DFT results

| Crystal | Space group | System | Functional | Magnesium heat of solution [eV] | E_sol(Mg) at the solubility limit [eV] | ΔV per Mg atom [Å3] |
|---|---|---|---|---|---|---|
| Ti8CN2 | No. 12 | single magnesium impurity atom | r2SCAN meta-GGA | 1.72 | 1.72 | 1.6 |